{"compound": "Sn2GeSi3N8", "space_group": "C2", "system": "Al substituting for Si (site 1 of 2), 1 in 6", "method": "DFT-PBE", "substitution energy E_sub [eV]": 0.96}
{"compound": "Ge1 Sc2 Te4", "system": "mercury substitutional on scandium in a sheet, 1 in 8", "method": "MACE-MPA-0 (machine-learned potential)", "substitution energy E_sub [eV]": 2.27}
{"compound": "Mo1 S4 W1", "space_group": "No. 51", "system": "indium substitutional on molybdenum, 1 in 4", "method": "optB88-vdW", "remark": "doubtful: it includes the strain energy of another functional's geometry", "substitution energy E_sub [eV]": 5.46}
{"compound": "Hf8Al3Ge", "space_group": "P422", "system": "In substituting for Al (site 2 of 3), 1 in 6", "method": "DFT-PBE", "remark": "doubtful: it includes the strain energy of another functional's geometry", "substitution energy E_sub [eV]": 0.92}